First-principles data

We ran MACE-MPA-0 (machine-learned potential) on WCu₃ (P4/mmm, #123) and found that its formation enthalpy is 0.18 eV per atom.
We ran vdW-DF-C09 on Ba₂Pd₃P₃ (Immm, #71) (remark: doubtful: it includes the strain energy of another functional's geometry) and found that its formation enthalpy is -0.96 eV per atom.
We ran GGA-PBEsol on Al2Zr2Se3S3 (Pm) and found that its formation enthalpy is -1.11 eV per atom.
We ran PET-OMat-S (machine-learned potential) on Ge₆SSe₂Te₃ (C2/m, #12) and found that its formation enthalpy is -0.12 eV per atom.
When Y₂MnAl₄Ge₂ (I4/mmm, #139) is calculated with optPBE-vdW, the formation enthalpy is -0.54 eV per atom.
We ran SevenNet-l3i5 (machine-learned potential) on CaAuGa (Pnma) and found that its formation enthalpy is -0.71 eV per atom.
When ZrSc₂Pt₃Hg₃ (Amm2, #38) is calculated with PET-OMAD-S (machine-learned potential), the formation enthalpy is -0.75 eV per atom.
When CrGaB₂O₆ (R3̄, #148) is calculated with GGA-PBEsol, the formation enthalpy is -2.23 eV per atom.